First-principles data

Within EAM (force field), AgCo [No. 164] is found to have a Hill shear modulus of 45.82 GPa, a VRH Young's modulus of 123.3 GPa, an elastic constant C11 of 206.6 GPa, an elastic constant C12 of 115.9 GPa, an elastic constant C13 of 86.87 GPa and an elastic constant C33 of 209.3 GPa. A cadmium-for-indium substitution (Cd(In)) in InZnHf4C2 [No. 187] (1/4 substitution) was studied in DFT-HSE06, where its substitutional energy equals 0.8 eV.